Simulation summary

## monoclinic ordered Hf0.6Ti0.4N [C2/m], (100) surface plane, 18.2 Å film
r2SCAN meta-GGA results
D(E) averaged from about 0.2 eV below to about 0.2 eV above EF: 0.404 states/eV per atom

## rock-salt VC, (001) surface plane, 14.4 Å film
DFT-LDA results
D(E) averaged from about 0.2 eV below to about 0.2 eV above EF: 0.572 states/eV per atom

## low quartz (SiO2), (0001) surface plane, 5.5 Å film
DFT (PBEsol) results
EA: 4.73 eV
experimental value: SiO2 (amorphous): electron affinity 0.9 eV (298 K)

## zinc-blende SiGe [F-43m]
r2SCAN meta-GGA results
remark: doubtful: it includes the strain energy of another functional's geometry
heat of formation: 0.02 eV/atom

## monoclinic Ti3CN2 [C2/m]
PET-MAD-S 1.6 (machine-learned potential) results
G_VRH: 167.9 GPa
Young's modulus (Voigt–Reuss–Hill average): 413.3 GPa
ν_VRH: 0.230
polycrystalline longitudinal elastic wave velocity vl: 9.605 km/s
speed of sound (shear waves, polycrystal): 5.686 km/s
elastic Debye temperature θD: 876.7 K

## rhombohedral CdZn3S3Se [R3m]
MACE-MPA-0 (machine-learned potential) results
G_VRH: 25.85 GPa
Young's modulus (Voigt–Reuss–Hill average): 67.92 GPa
C11: 102.0 GPa
C12: 44.56 GPa
C13: 35.94 GPa
C33: 110.2 GPa

## tetragonal Co2ZrSi2 [I4/mmm], (100) surface plane, 5.6 Å film
DFT-LDA results
remark: doubtful: it includes the strain energy of another functional's geometry
surface energy σ: 2.97 J m-2

## C16 Zr2Ni [I4/mcm], (101) surface plane, 10.2 Å film
r2SCAN meta-GGA results
D(E) averaged from about 0.2 eV below to about 0.2 eV above EF: 1.070 states/eV per atom

## NaLaS2 [I41/amd], (110) surface, 4.1 Å film
DFT (PBEsol) results
EA: 2.05 eV

## cubic Tl2SnCl6 [Fm-3m]
HSE06@PBE results
calculated VBM–CBM gap: 3.64 eV

## Cs5Ca2As3 [I4/mmm]
AM05 results
calculated VBM–CBM gap: 0.29 eV

## monoclinic Cd2Sn2AsP3 [C2]
PET-OMAD-S (machine-learned potential) results
speed of sound (shear waves, polycrystal): 2.389 km/s
elastic Debye temperature θD: 268.8 K

## SnSiO4 [C2221], Bi substituting for Sn, 1 in 4
DFT (PBEsol) results
total magnetic moment per cell: 1 Bohr magnetons
highest spin magnetic moment among all atomic sites: 0.232 Bohr magnetons

## rock-salt ScP [Fm-3m], (001) surface plane, 10.5 Å film
vdW-DF-cx results
remark: doubtful: it includes the strain energy of another functional's geometry
surface energy σ: 1.06 J m-2

## tetragonal Ba2SnO4 [I4/mmm], (001) surface plane, 13.4 Å film
HSE06@PBE results
EA: 1.20 eV

## orthorhombic W3Ge2Si4 [Fmm2]
TPSS results
D(E) averaged from about 0.4 eV below to about 0.4 eV above EF: 0.176 states/eV per atom

## trigonal LiAuSn2 [P-3m1], (10-10) surface plane, 15.0 Å film
DFT-LDA results
D(E) averaged from about 0.2 eV below to about 0.2 eV above EF: 0.444 states/eV per atom

## hexagonal GeSb2Te4
r2SCAN meta-GGA results
remark: doubtful
D(E) averaged from about 0.2 eV below to about 0.2 eV above EF: 0.304 states/eV per atom

## Zr2SSe3 [Cm]
rev-vdW-DF2 results
calculated VBM–CBM gap: 0.30 eV

## monoclinic InGa5Al2P6Sb2 [Pm]
DFT (PBEsol) results
volume per atom: 22.8 A^3/atom

## MoWO6 [P4mm]
r2SCAN meta-GGA results
volume per atom: 14.1 A^3/atom

## Ga2Ge2O7 [C2/c]
PW91 results
CBM effective mass: 0.29 m₀

## orthorhombic HfZr2TiO8 [Cmm2], neutral missing oxygen atom (site 4 of 4), 24-atom cell, from the pure elements
DFT (PBE) results
energy of formation: 6.40 eV

## CsKBr2 [R-3m], (11-20) surface, 9.9 Å film
HSE06 hybrid DFT results
calculated lowest direct band-gap energy E_dir: 4.806 eV